Calculated properties

* reaction Ru(Me-amd)2(CO)2(g) + Si2H6(g) → Ru(s) + 2 SiH3N(C(CH3)(NCH3))(CH3)(g) + 2 CO(g), Me-amd: N,N'-dimethylacetamidinate: CCSD(T) with measured sublimation enthalpies reaction enthalpy ΔH at T = 298 K -0.09 eV
* reaction MoF6(g) + 2 NH3(g) → Mo(s) + N2(g) + 6 HF(g): ωB97M-V with measured sublimation enthalpies (remark: this method missed its lab check) reaction enthalpy ΔH at T = 298 K 0.56 eV
* reaction RhCl(PF3)2(g) + 2 N2O(g) → Rh(s) + 2 POF3(g) + 1/2 Cl2(g) + 2 N2(g): ωB97M-V with measured sublimation enthalpies (remark: this method missed its lab check) reaction enthalpy ΔH at T = 298 K -7.31 eV
* reaction Ir(cod)Cp(g) + 26 H2O(g) → Ir(s) + 13 CO2(g) + 69/2 H2(g), cod: 1,5-cyclooctadiene: CCSD(T) with measured sublimation enthalpies reaction enthalpy ΔH at T = 298 K 10.90 eV